{"compound": "TaNb5C3S6", "space_group": "Cm, #8", "method": "r2SCAN+D3(BJ)", "electronic DOS in a window of about ±0.4 eV centered on the Fermi energy [states/eV per atom]": 0.271, "Hill shear modulus [GPa]": 50.30, "Hill-averaged Young's modulus [GPa]": 123.8, "Poisson's ratio from the Hill-averaged bulk and shear moduli": 0.231}
{"compound": "tungsten(IV) oxide", "space_group": "Pbcn, #60", "method": "LAK", "electronic DOS in a window of about ±0.4 eV centered on the Fermi energy [states/eV per atom]": 0.224}
{"compound": "Cu2Cr3VS8", "space_group": "R-3m, #166", "method": "HSE12", "electronic DOS in a window of about ±0.4 eV centered on the Fermi energy [states/eV per atom]": 0.204, "spin polarization near the Fermi level [%]": 51.46, "largest local magnetic moment (spin contribution) [μ_B]": 2.986}
{"compound": "CoNiIn12", "space_group": "I4/mmm, #139", "system": "-0.75% biaxial strain parallel to (110)", "method": "GGA-PBEsol", "electronic DOS in a window of about ±0.4 eV centered on the Fermi energy [states/eV per atom]": 0.539, "average of the two in-plane principal stresses (tension taken as positive) [GPa]": -0.713}
{"compound": "CrV2WN4", "space_group": "P3m1, #156", "system": "14% unlike-species pairs, P3m1 ordering", "method": "SCAN", "electronic DOS in a window of about ±0.4 eV centered on the Fermi energy [states/eV per atom]": 0.519}
{"compound": "Pt3CuNiAl3", "space_group": "I4mm", "method": "r²SCAN", "electronic DOS in a window of about ±0.4 eV centered on the Fermi energy [states/eV per atom]": 0.421}
{"compound": "Co9ZnGa2", "space_group": "P4/mmm, #123", "system": "pressurized to 4 GPa", "method": "GGA-PBEsol", "electronic DOS in a window of about ±0.4 eV centered on the Fermi energy [states/eV per atom]": 1.441, "spin polarization near the Fermi level [%]": -70.64, "largest local magnetic moment (spin contribution) [μ_B]": 1.532}
{"compound": "Ta4V6SnSi", "space_group": "P-3m1", "method": "r²SCAN", "electronic DOS in a window of about ±0.4 eV centered on the Fermi energy [states/eV per atom]": 1.025}
{"compound": "Pd2B", "space_group": "I4/mcm", "system": "on the lattice of Co2B", "method": "GGA-PBEsol", "electronic DOS in a window of about ±0.4 eV centered on the Fermi energy [states/eV per atom]": 0.318, "Hill shear modulus [GPa]": 197.9, "Hill-averaged Young's modulus [GPa]": 554.3, "c11 [GPa]": 1194, "c12 [GPa]": 861.0, "c13 [GPa]": 753.3}
{"compound": "In2GaSb3", "space_group": "C2/m, #12", "system": "ordered C2/m structure", "method": "HSE06", "electronic DOS in a window of about ±0.4 eV centered on the Fermi energy [states/eV per atom]": 0.506}
{"compound": "spinel ZnTi2O4", "method": "LDA", "electronic DOS in a window of about ±0.4 eV centered on the Fermi energy [states/eV per atom]": 0.566}
{"compound": "Ag2InSeS2", "space_group": "Cc, #9", "system": "+1% biaxial strain parallel to (001)", "method": "WC", "remark": "doubtful: the average over energy may be far from the value at the Fermi level itself, and can even change the other way", "electronic DOS in a window of about ±0.4 eV centered on the Fermi energy [states/eV per atom]": 0.487}
{"compound": "Ca3Au2Zn2Sb4", "space_group": "P-3m1", "method": "LDA", "electronic DOS in a window of about ±0.4 eV centered on the Fermi energy [states/eV per atom]": 0.133}
{"compound": "TaV2Nb2Si10", "space_group": "I4/mmm, #139", "system": "pressurized to 7.5 GPa", "method": "r²SCAN", "electronic DOS in a window of about ±0.4 eV centered on the Fermi energy [states/eV per atom]": 0.332}
{"compound": "Ca2CrP3", "space_group": "P-1, #2", "system": "-2% biaxial strain parallel to (001)", "method": "SCAN+rVV10", "electronic DOS in a window of about ±0.4 eV centered on the Fermi energy [states/eV per atom]": 0.392}
{"compound": "C6H10Te6", "space_group": "C2", "system": "at 6 GPa", "method": "PBEsol+D3", "electronic DOS in a window of about ±0.4 eV centered on the Fermi energy [states/eV per atom]": 0.161}
{"compound": "Ti3VS3Se5", "space_group": "P3m1, #156", "system": "in the unit cell of Mo3VS3Se5", "method": "GAM", "electronic DOS in a window of about ±0.4 eV centered on the Fermi energy [states/eV per atom]": 0.560, "spin polarization near the Fermi level [%]": -5.03, "largest local magnetic moment (spin contribution) [μ_B]": 1.158}
{"compound": "Pt4S3SeTe4", "space_group": "P3m1, #156", "method": "r²SCAN", "remark": "doubtful", "electronic DOS in a window of about ±0.4 eV centered on the Fermi energy [states/eV per atom]": 0.500}
{"compound": "Y6PbGe3Si4", "space_group": "P1", "system": "-4.5% biaxial strain in the (001) plane", "method": "LDA", "electronic DOS in a window of about ±0.4 eV centered on the Fermi energy [states/eV per atom]": 0.425}
{"compound": "InTi4NiSe8", "space_group": "F-43m", "method": "optB88-vdW", "electronic DOS in a window of about ±0.4 eV centered on the Fermi energy [states/eV per atom]": 0.632, "spin polarization near the Fermi level [%]": 30.54, "largest local magnetic moment (spin contribution) [μ_B]": 0.431}
{"compound": "Ru12Al2Ge", "space_group": "I4/m", "method": "BLYP", "remark": "doubtful: the average over energy may be far from the value at the Fermi level itself, and can even change the other way", "electronic DOS in a window of about ±0.4 eV centered on the Fermi energy [states/eV per atom]": 1.161}
{"compound": "Co2Ru4Ni6Cu3", "space_group": "C2/m, #12", "system": "-2.25% strain applied along the [010] axis", "method": "r²SCAN", "electronic DOS in a window of about ±0.4 eV centered on the Fermi energy [states/eV per atom]": 0.929, "spin polarization near the Fermi level [%]": -30.02, "largest local magnetic moment (spin contribution) [μ_B]": 1.670}
{"compound": "Ta3TiMn8Al4", "space_group": "Pm-3m", "method": "PBEsol+SOC", "electronic DOS in a window of about ±0.4 eV centered on the Fermi energy [states/eV per atom]": 0.757, "largest local magnetic moment (spin contribution) [μ_B]": 1.282, "magnitude of the largest atomic orbital magnetic moment [μ_B]": 0.028}
{"compound": "TaSTe", "space_group": "F-43m", "system": "on the lattice of HfSTe", "method": "mTASK", "electronic DOS in a window of about ±0.4 eV centered on the Fermi energy [states/eV per atom]": 0.666}